Within HSE06, Fe on Ti's site in anatase TiO2 in I41/amd (in its lowest form at each charge) (remark: the supercell may bias an open shell's anisotropy; not checked against measurements) is found to have a change in formation energy at -2% biaxial strain in the (001) plane (charge -2, Fermi level at the valence band top) of 370 meV and a change in formation energy at -1% strain under uniaxial stress along [100] (charge -2, Fermi level at the valence band top) of 81 meV. Within HSE06, Si on Zr's site in monoclinic ZrO2 in P21/c (in its lowest form at each charge) (remark: the supercell may bias an open shell's anisotropy; it may have changed its form; not checked against measurements) is found to have a change in formation energy at -2% biaxial strain in the (001) plane (charge +1, Fermi level at the valence band top) of -527 meV. Within HSE06, an oxygen–aluminum divacancy (V_O–V_Al) in rhombohedral AlLaO3 (in its lowest form at each charge) (remark: rough, as the host's stress is far from linear; it may have changed its form; not checked against measurements) is found to have a change in formation energy at -2% biaxial strain in the (001) plane (charge -1, Fermi level at the valence band top) of 16 meV. Within HSE06, a W interstitial defect in GaN (in its lowest form at each charge) (remark: it may have changed its form; not checked against measurements) is found to have a change in formation energy at -2% biaxial strain in the (001) plane (charge +3, Fermi level at the valence band top) of 1000 meV. B on Si's site in 4H-SiC in P63mc (in its lowest form at each charge) was studied in HSE06 (remark: it may have changed its form; not checked against measurements), where its change in formation energy at -2% biaxial strain in the (001) plane (charge 0) equals -370 meV.